Te1 Yb1 [P63/mmc] by r²SCAN -> net magnetic moment μ 0.00 Bohr magnetons per atom
F3 Nb2 O3 [Cm] by r2SCAN+rVV10 -> net magnetic moment μ 0.00 Bohr magnetons per atom